Crystal	Case	Method	Remark	Result
Si(100)-(2×1), with one F on each dimer atom	etch step (*Si)2(*SiF)Si• + NF3(g) → (*Si)2(*SiF)SiF + NF2(g) (the dangling bond taking F from NF3), 1.18 nm² cell	HSE06-D3(BJ)//r2SCAN+rVV10	not checked against measurements	adsorption energy ΔE<sub>ads</sub> of the unreacted species (more negative = more strongly bound) -0.13 eV; energy of reaction for infinitely separated reactants and products -3.09 eV; energy of the adsorbed products relative to the separated reactants -3.19 eV; desorption energy of the gas-phase product 0.10 eV
α-quartz SiO2(0001) with 9.7 geminal silanols per nm²	etch step (*O)2Si(OH)2 + H2O(g) → (*O)Si(OH)3 + *OH (H2O breaking the Si-O back bond, with a neighbouring group of the surface as the proton's relay), 1.44 nm² cell	HSE06-D3(BJ)//r2SCAN+rVV10 with a CCSD(T) cluster correction	not checked against measurements	adsorption energy ΔE<sub>ads</sub> of the unreacted species (more negative = more strongly bound) -0.47 eV; E(product) − E(separated reactants) 0.97 eV